At the r2SCAN with HSE06 band edges level, Ga incorporated on the Be sublattice (GaBe) in zinc-blende beryllium selenide (remark: further charges may be stable) shows a number of unpaired electrons in the +1 charge state of 0.00 and a number of unpaired electrons in the 0 charge state of 1.
According to r2SCAN with HSE06 band edges, an interstitial H atom (H_{i}) in β-tantalum oxynitride [P21/c, no. 14] (at the defect's most favorable μ limit) has a ΔHf (EF = E_VBM + Eg/2) of 0.92 eV.
According to HSE06, an interstitial H atom (H_{i}) in high-temperature WLa2O6 (remark: further charges may be stable) has a transition level ε(-/+) measured from the VBM of 3.61 eV and a transition level ε(-/+) measured down from the CBM of 0.73 eV.
According to r²SCAN, an Ag2SiS3(001) slab [P21/c, no. 14] (terminated by half a plane of Ag over 2 S, Ag, S, 2 Si, S, Ag, 2 S, 2 Ag and 2 S) has a theoretical band gap at the surface of 1.85 eV.
According to r²SCAN, a lanthanum orthoantimonate(100) slab [P21/c, no. 14] (terminated by O over La, from the bulk band edges) has an electron affinity of 1.94 eV.
At the r²SCAN level, an InPt2Hf2Sb(101) slab [I-42d, no. 122] (terminated by HfSb over Pt, from the bulk band edges) shows an ionization potential (IP) of 4.30 eV.
At the r²SCAN level, a Cu2Y(001) slab [Imma, no. 74] (terminated by Y over 2 Cu) shows a specific surface energy of 1.58 J/m2.
At the r²SCAN level, the (111) surface of NpPd3 [Pm-3m] (ending in NpPd3 over NpPd3) shows an average surface stress (fxx + fyy)/2 (positive in tension) of 2.0 N/m.